Simulation summary

Formula  Symmetry  Method  Surface energy [J/m²]
ThMnCo4(20-21) surface  P-6m2, no. 187  r2SCAN meta-GGA  1.98